r2SCAN on HSE06 geometries gives an As_Al center in corundum (Al₂O₃) (charge +1, spin 1/2, about C3 symmetry, nucleus: Al with 6 O at 1.83 to 1.98 Å, 3.53 Å from the atom with the most spin, mean of 3 alike) (remark: this charge is never the stable one; the isotropic part lacks core polarization) an a_iso(²⁷Al) of 1.22 MHz and a ²⁷Al anisotropic hyperfine constant b (A∥ = a + 2b) of 0.74 MHz.
DD-PBE0 on HSE06 geometries gives a Ge_N center in wurtzite AlN (charge 0, spin 1/2, about C1 symmetry, nucleus: Al with 4 N at 1.87 to 1.90 Å, 4.83 Å from the atom with the most spin) (remark: rough, as it's sensitive to the k-mesh; the isotropic part lacks core polarization) an a_iso(²⁷Al) of 5.62 MHz and a ²⁷Al anisotropic hyperfine constant b (A∥ = a + 2b) of 1.73 MHz.